First-principles data

When Al2GeS in No. 122 is calculated with r2SCAN meta-GGA, the n-type DOS effective mass is 0.57 m0, the conduction band effective density of states Nc at 300 K is 1.1e+19 per cm³, the spacing of the two lowest CBs is 0.00 eV, the effective hole mass is 0.69 m0, the DOS effective mass m*_DOS (holes) is 2.1 m0 and the effective density of states in the valence band at 300 K is 7.6e+19 per cm³.

We ran r2SCAN meta-GGA on CdO3Pd in No. 148 and found that its n-type DOS effective mass is 5.4 m0, its conduction band effective density of states Nc at 300 K is 3.2e+20 per cm³, its spacing of the two lowest CBs is 0.39 eV, its effective hole mass is 1.9 m0, its DOS effective mass m*_DOS (holes) is 6.5 m0 and its effective density of states in the valence band at 300 K is 4.1e+20 per cm³.